Simulation summary

At the DFT (PBEsol) level, MgNd2CoCd (P4/mmm) shows a computed E_gap of 0.00 eV.
According to HISS, TaSbRh6 (P4/mmm) (1/1 SL) has a computed E_gap of 0.00 eV.
At the hybrid DFT (HSE06) level, SrCdSb2 (P4/nmm) shows a computed E_gap of 0.00 eV.
At the hybrid DFT (HSE06) level, ScHf2P (Cmcm) shows a computed E_gap of 0.00 eV.
According to evGW0@r2SCAN, Ag2O3 (Fdd2) has a computed E_gap of 1.34 eV.
When CdSe (F-43m) is measured, the band gap is 1.7 eV (zincblende, 300 K). At the r2SCANh level, zinc-blende CdSe shows a computed E_gap of 1.56 eV.
At the DFT-LDA level, Ca2Sn4Se3S3 (P2/m) (1 + 1 superlattice) shows a computed E_gap of 0.15 eV.
According to HSE12s, Ni2Ga2Al (P-3m1) has a computed E_gap of 0.00 eV.